Simulation summary

At the HSE06 ΔSCF on r2SCAN geometries level, a Zn atom (neighbours O at 1.90, 1.91, 1.97 and 1.98 Å; nearest metal Zn at 2.91 Å) in low-density amorphous structure of InGaZnO4 at 4.75 grams per cubic centimetre (defect-free quenched configuration #4) (remark: not checked against measurements; a learned potential made the glass) shows a zinc 2p core-level binding energy minus its mean value in the film without defects of -0.65 eV.